Simulation summary

- Rb2Ag2UTe4 (space group C2/m): r2SCAN+rVV10 mean Bader charge (Rb) 0.78 e, mean Bader charge (Ag) 0.09 e, mean Bader charge (U) 1.79 e, mean Bader charge (Te) -0.88 e
- C16H12BrN3S (space group P-1): r2SCAN+rVV10 mean Bader charge (H) 0.03 e
- BiFeO (space group P2/c): r2SCAN+rVV10 mean Bader charge (Bi) -0.04 e, mean Bader charge (Fe) 1.33 e, mean Bader charge (O) -1.29 e
- MoNiAsO (space group Pmmn): r2SCAN meta-GGA mean Bader charge (Mo) 1.53 e, mean Bader charge (Ni) 0.02 e, mean Bader charge (As) -0.47 e, mean Bader charge (O) -1.08 e
- Rb3EuV2O8 (space group P-3m1): r2SCAN meta-GGA mean Bader charge (Rb) 0.87 e, mean Bader charge (Eu) 2.15 e, mean Bader charge (V) 2.23 e, mean Bader charge (O) -1.15 e
- Cs2US2Cl2 (space group I4/mmm): r2SCAN+rVV10 mean Bader charge (Cs) 0.85 e, mean Bader charge (U) 2.17 e, mean Bader charge (S) -1.15 e, mean Bader charge (Cl) -0.78 e
- Na2MgPaSe4 (space group P2/m): r2SCAN+rVV10 mean Bader charge (Na) 0.86 e, mean Bader charge (Mg) 1.69 e, mean Bader charge (Pa) 2.11 e, mean Bader charge (Se) -1.38 e
- C16H12FeO2Se (space group P-1): r2SCAN+rVV10 mean Bader charge (H) 0.05 e
- LaFe2Al3 (space group P6/mmm): r2SCAN meta-GGA mean Bader charge (La) 1.35 e, mean Bader charge (Fe) -1.27 e, mean Bader charge (Al) 0.39 e
- YSc (space group Pmma): r2SCAN meta-GGA mean Bader charge (Sc) -0.52 e
- NaPu5Br12 (space group C2/m): r2SCAN+rVV10 mean Bader charge (Na) 0.88 e, mean Bader charge (Pu) 1.59 e, mean Bader charge (Br) -0.74 e
- C14H14N6O (space group Cc): r2SCAN+rVV10 mean Bader charge (H) 0.09 e
- Ba2Sr3Ag2 (space group C2/m): r2SCAN meta-GGA mean Bader charge (Ba) 0.75 e, mean Bader charge (Sr) 0.76 e, mean Bader charge (Ag) -1.90 e
- Cs2OsI2Cl4 (space group I4/mmm): r2SCAN+rVV10 mean Bader charge (Cs) 0.86 e, mean Bader charge (Os) 1.23 e, mean Bader charge (I) -0.34 e, mean Bader charge (Cl) -0.57 e
- Tl3Sc3NpSe8 (space group R-3m): r2SCAN+rVV10 mean Bader charge (Tl) 0.59 e, mean Bader charge (Sc) 1.80 e, mean Bader charge (Np) 1.87 e, mean Bader charge (Se) -1.13 e
- C12H15N3O4 (space group P1): r2SCAN+rVV10 mean Bader charge (H) 0.18 e
- C15H14F3N3O3 (space group P-1): r2SCAN+rVV10 mean Bader charge (H) 0.04 e
- Rb4Ce3PuTe8 (space group R-3m): r2SCAN+rVV10 mean Bader charge (Rb) 0.78 e, mean Bader charge (Ce) 1.72 e, mean Bader charge (Pu) 1.64 e, mean Bader charge (Te) -1.24 e